Simulation summary

r2SCAN + spin-orbit coupling gives RbTlCeF6 in P42nm a spin splitting of the valence band of 31 meV and a spin-splitting energy ΔE (CB) of 0.00 meV.
r2SCAN+U predicts that Li₂CeMoO₄ in I4̄m2 has a theoretical electronic band gap of 1.05 eV.
HSE06 gives Sr₂ScNpO₆ in P2₁/c a theoretical electronic band gap of 3.02 eV.
r2SCAN predicts that NbSn in P2₁3 has a dNN(Nb–Sn) of 2.76 Å.